According to r2SCAN with semicore states, an O atom (bonded to 2 Ga and 2 Zn at 1.89 to 2.07 Å) in non-crystalline Ga-Zn oxide of metal composition Ga:Zn = 2:1 (defect-free quenched configuration #1) (remark: such values missed their lab check; a learned potential made the glass) has a C_Q (e²qQ/h) of ¹⁷O of 3.35 MHz.
At the rev-vdW-DF2 level, a single Cu adatom on fluorinated α-Al2O3(0001), with 15.3 bridging F per nm² (unreacted with the surface) (remark: the same calculation in r2SCAN+rVV10 missed its lab check) shows an E_bind vs. free atom (> 0 if bound) of 0.10 eV.
According to ωB97X-D3(BJ), gaseous Al(OEt)⁺ (doublet, cation of: ethoxoaluminium) has a Hirshfeld charge on Al of 1.04 e, a q_Hirshfeld(OEt) of -0.04 e, a net Hirshfeld spin population at the Al site of 0.94 and a Hirshfeld (stockholder) spin population on the OCH₂CH₃ ligand of 0.06.
At the ωB97M-V/SMD//B3LYP-D4 level, HF2⁻-induced rupture of the Si–C bond of Si(OH)3-CH2CH2SiH3 (a molecular model of SiC or SiCO) in aqueous media (3 more waters included explicitly, 1 mol dm⁻³ etchant, proceeds directly with no adduct) (remark: this method missed its lab check) shows an electronic energy of the reactant complex relative to the isolated reactants of -58.7 kJ/mol, an electronic energy of the transition state relative to the separated reactants (Si-F forms, Si-C breaks and H transfer) of 94.4 kJ/mol and a ΔEel(separated reactants → product complex) of -164.1 kJ/mol.
According to rev-vdW-DF2, W/RuAl(110) (single adatom, bare surface) (remark: the same calculation in r2SCAN+rVV10 missed its lab check on metal adatoms) has an adatom binding energy relative to the free atom (negative = bound) of -6.853 eV.
According to HSE06 on r2SCAN geometries, an In atom (bonded to 6 O; 3.97 Å from the defect) at an O vacancy holding one H (charge +1; as H on metal; the missing O was bonded to 1 In and 3 Zn; nearest metals Zn at 2.0 Å, In at 2.1 Å, Zn at 2.4 Å, Zn at 2.5 Å and Zn at 3.4 Å) in amorphous In-Ga-Zn-O (In:Ga:Zn = 3:1:2) (remark: such values missed their lab check, which had only other elements; a learned potential made the glass) has a ¹¹⁵In NQCC (C_Q) of -180 MHz.
According to harmonic transition-state theory on RPBE//rev-vdW-DF2, OH* → H* + O* on Mo(321) has a base-10 logarithm of the forward reaction rate constant in s⁻¹ at 200 °C of 3.6, a base-10 logarithm of the forward reaction rate constant in s⁻¹ at 300 °C of 5.2, a base-10 logarithm of the forward reaction rate constant in s⁻¹ at 400 °C of 6.3 and a 300 °C reverse rate constant per site at unit coverages, log10(k/s⁻¹) of -1.2.
According to LDA on r2SCAN+rVV10 geometries, a wurtzite Al0.67Sc0.33N(0001) thin-film capacitor with its top and bottom Mo(110) electrodes shorted together (8 cation planes thick, ordered alloy with zigzag chains of the rarer cation, bcc Mo strained to fit the film, abrupt single-domain model, with 2/3 N added for each outermost cation at its top interface, at the top electrode) (remark: the same calculation in r2SCAN+rVV10 missed its lab check; an electrode reconstructed; includes any change in the interface's bonding) has a change in electron barrier height on polarisation reversal (pointing away from the electrode minus towards it) of 0.12 eV.
At the DD-r2SCAN level, a substitutional chromium impurity at the gallium site in β-gallia (lowest-energy configuration for each charge state) (remark: not checked against measurements) shows an ε(+1/0) − Ev of 1.53 eV, a rate of change with pressure of ET − EV for the (+1/0) level of 15 meV/GPa and a ∂(E_CBM − ε(+1/0))/∂P of 30 meV/GPa.
According to B2GP-PLYP-D3(BJ)//ωB97X-D3(BJ), the gas-phase dissociation GaMe3(NCMe) → GaMe3 + MeCN (NCMe: acetonitrile) (remark: not checked against measurements) has a dissociation energy at 0 K of 0.48 eV.
At the r2SCAN level, an ordered substitutional alloy with Ga occupying 1/6 of the Al sites in AlN (aluminium nitride) (P63mc) (wurtzite-type, uncharged Al5GaN6 cell in space group P31m, [0001] tensile loading with all other stresses relaxed to zero) shows an interatomic distance of the most elongated Ga-N neighbor pair at 12.5% strain in tension of 2.198 Å, an interatomic distance of the most elongated Ga-N neighbor pair at 15% strain in tension of 2.332 Å, an interatomic distance of the most elongated Ga-N neighbor pair at 16.2% strain in tension of 2.379 Å and an interatomic distance of the most elongated Ga-N neighbor pair at 17.5% strain in tension of 3.793 Å.
According to scalar-relativistic r2SCAN, the isolated neutral Sb–W diatomic system (most stable electronic state found) has a HOMO energy at 1.5 Å of -4.50 eV, a HOMO energy at 1.6 Å of -4.50 eV, a HOMO energy at 1.8 Å of -4.93 eV, a HOMO energy at 2 Å of -4.98 eV, a HOMO energy at 2.2 Å of -5.02 eV and a HOMO energy at 2.4 Å of -5.09 eV.
At the PBE0-D3(BJ)//ωB97X-D3(BJ) level, gaseous SiH2(thf) (name: dihydrido(tetrahydrofuran)silicon) (remark: not checked against measurements) shows an IE_v of 7.23 eV, an AIE of 6.46 eV, an AEA to a weakly bound anionic complex of fragments of 0.55 eV and an anion VDE (anion is a weakly bound complex of fragments) of 1.49 eV.
At the r2SCAN+rVV10 on rev-vdW-DF2 geometries level, an ordered monolayer of the thiol C2H6S (R-SH → RS* + H*, R = ethyl, H* on a surface anion) on bare anatase TiO2(101) (remark: this kind of calculation missed its lab check; at one density or more, protons moved, so the layer isn't quite the equation's product) shows a coverage Γ of lowest E per molecule (tested at 2.58, 3.45 and 5.17) of 2.58 molecules/nm².
At the RPBE//rev-vdW-DF2 level, the reaction Co(tmeda)Cl* → CoCl* + tmeda* on Co/Si-terminated CoSi(100) (tmeda: tetramethylethylenediamine) (remark: the barrier may be far too high, as the path may not begin at the reactant's lowest pose; DFT didn't follow the whole path) shows an intrinsic activation energy of the surface step, from the adsorbed reactant of 0.75 eV.
At the LAK on r2SCAN geometries level, an O atom (bonded to 1 In and 2 Ga; 3.48 Å from the defect) at an O vacancy (charge +2; the missing O was bonded to 3 In; nearest metals In at 2.3 Å, In at 2.5 Å, In at 2.7 Å, In at 3.2 Å and Ga at 3.5 Å) in non-crystalline InGaZnO4 formed by cooling at 270 kelvin per picosecond (remark: such values missed their lab check; a learned potential made the glass) shows a C_Q (e²qQ/h) of ¹⁷O of 4.68 MHz.
According to r2SCAN+rVV10//rev-vdW-DF2, the reaction CuCl* → Cu* + Cl* on Al-terminated θ-CuAl2(001) precovered with 6.8 CH3 per nm² (1.46 nm² surface supercell) (remark: the same calculation in rev-vdW-DF2 missed its lab check on clean surfaces' barriers; the surface itself rearranges; the layer rearranges into a higher form than its reference, and a lower one may exist; an adsorbed state may be short-lived; the saddle has no imaginary mode on a rigid slab) has an intrinsic activation energy of the surface step, from the adsorbed reactant of 0.44 eV.
According to HSE06 ΔSCF on r2SCAN+rVV10 geometries, a Co atom (in C3CoNO4; bonded to 3 C and N) of reacted Co(CO)3(NO) (inserted into a surface Si-Si bond) on H-terminated Si(100)-(2×1) (one H per dimer atom) (surface concentration Γ = 0.85 nm⁻²) (remark: not checked against measurements; other products may be lower; less sure, as electrons probably drifted into a level that the hole pulls down; less sure for a transition metal in a compound) has a shift in cobalt 2p3/2 binding energy from that of cobalt bonded to N and 3 C in Co(CO)3(NO) vapour of -2.04 eV.
At the r2SCAN with HSE06 band edges level, interstitial manganese in 4H-carborundum (at the chemical-potential limit giving the lowest formation energy, Δμ(Mn) = -0.39 eV (elemental reference)) (remark: a lower state may be missing; not checked against measurements) shows a formation energy E_f of the defect with charge +2 for a Fermi level at the top of the valence band of 2.83 eV, a formation energy E_f of the defect with charge +1 for a Fermi level at the top of the valence band of 3.82 eV, a formation energy E_f of the defect with charge 0 for a Fermi level at the top of the valence band of 6.30 eV, a formation energy E_f of the defect with charge -1 for a Fermi level at the top of the valence band of 8.90 eV, a formation energy E_f of the defect with charge -2 for a Fermi level at the top of the valence band of 12.08 eV and a formation energy E_f of the defect with charge -3 for a Fermi level at the top of the valence band of 15.64 eV.
At the r2SCAN-D4//ωB97X-D3(BJ) level, the gas-phase dissociative ionization e⁻ + Si(OH)(OEt)3 → Si(OH)(OEt)2 + OEt⁺ (rearranged) + 2 e⁻ (remark: not checked against measurements) shows a thermodynamic threshold (T = 0 K) of 11.38 eV.
According to ωB97M-V/SMD//B3LYP-D4, the aqueous Al(OH)2(H2O)-SbH2 + HBr reaction (Al–Sb cleavage, AlSb cluster model) (pathway with the new ligand coordinating to the metal first, 3 additional explicit waters, preformed etchant complex at 1 mol/L) (remark: this method missed its lab check; the metal has fewer neighbors than in many solids, so may react far more easily than its film; the metal may hold too few waters; ωB97M-V's barriers on metals are below measured ones) has a Gibbs energy of activation at 25 °C taken as the largest increase from the reactants or any preceding minimum of 39.5 kJ/mol and a log10 of the Eyring rate constant per bond (s⁻¹) at 25 °C and 1 M preassociated etchant of 5.9.
According to B2GP-PLYP-D3(BJ)//ωB97X-D3(BJ), the gas-phase dissociation Hf(OMe)4(NHMe2) → Hf(OMe)3(NHMe2) + OCH3 (remark: not checked against measurements) has a dissociation energy at 0 K of 5.22 eV.
According to r2SCAN-D4//ωB97X-D3(BJ), the gas-phase dissociative ionization e⁻ + NMe2Pr → (CH3)2NCH2CH2⁺ (rearranged) + CH3 + 2 e⁻ (parent molecule: N,N-dimethylpropylamine) has a thermodynamic threshold (T = 0 K) of 8.19 eV.
According to HSE06, a hydrogen–hydrogen defect pair (H_i–H_i) in zircon-type hafnium(IV) silicate (charge -1, spin 1/2, about C2 symmetry, nucleus: Si with 2 H at 1.58 Å and 4 O at 1.70 to 1.74 Å, 1.58 Å from the atom with the most spin) (remark: this charge is never the stable one) has a local spin population from Voronoi analysis of 0.056 electrons, a local s-channel spin population (PAW-sphere projection) of -0.002 electrons, an atomic p spin population ρp (PAW sphere) of 0.031 electrons and an atomic d spin population ρd (PAW sphere) of 0.038 electrons.